DFT results

RPBE at r2SCAN's lattice gives antisite nitrogen on the boron sublattice (N_B) in cubic BN (charge state -1, Cs symmetry) an average N–N bond length over 2 bonds to the defect N of 1.463 angstrom.